| Formula | Symmetry | Case | Theory | Remark | Result |
|---|---|---|---|---|---|
| MgPb3S2SeTe | I4mm | - | MS1 | - | median energy of the optical transitions 2.998 eV |
| La4SbSe2S | Fmmm | - | vdW-DF2 | - | density of states within about 0.4 eV of the Fermi level 0.640 states/eV per atom |
| Zr8Au2GaPd | P422 | - | PET-OMat-S (machine-learned potential) | - | volume 20.8 Å³/atom |
| Mg2RuH6 | Fm-3m | +2% uniaxial strain along [111], other dimensions held | B1WC | - | calculated smallest direct gap 4.377 eV |
| Rb2CuMnCl6 | P-3m1 | - | revTPSS | - | net magnetic moment 0.50 μB/atom |
| Ta16Cu2Au2AlGa3 | I422 | - | r²SCAN | - | volume 17.0 Å³/atom |
| CMn2 | C2/m | spins 90° spiral | PBEsol | - | density of states within about 0.4 eV of the Fermi level 1.060 states/eV per atom; largest spin moment on one atom 1.328 μB; energy relative to the parallel start 41.13 meV per Mn atom |
| Ta6FeP2 | P-62m | - | PBEsol | - | density of states within about 0.2 eV of the Fermi level 0.702 states/eV per atom; shear modulus (Hill average) 103.0 GPa; Young's modulus (Hill average) 270.1 GPa; elastic constant C11 383.7 GPa; elastic constant C12 171.2 GPa; elastic constant C13 174.8 GPa |
| Pb2CaNSb | P4/mmm | - | SCAN | - | density of states within about 0.2 eV of the Fermi level 0.386 states/eV per atom |
| CdO | Fm-3m | +1.6% biaxial strain in the (001) plane | r²SCAN | - | density of states within about 0.2 eV of the Fermi level 0.057 states/eV per atom; energy relative to the unstrained cell 4.145 meV/atom; mean in-plane stress, positive in tension 3.189 GPa |
| Zn5Ir6Al | Immm | -1% uniaxial strain along [100] | HSE06 | - | density of states within about 0.4 eV of the Fermi level 0.369 states/eV per atom; energy relative to the unstrained cell 1.356 meV/atom; uniaxial stress, positive in tension -3.066 GPa |
| Ta4V5 | P-3m1 | - | HSE06 | doubtful: it relaxed to a cell whose proportions differ from the given one's by over 8% | lowest optical phonon at the zone centre (negative if imaginary) 53.61 cm⁻¹ |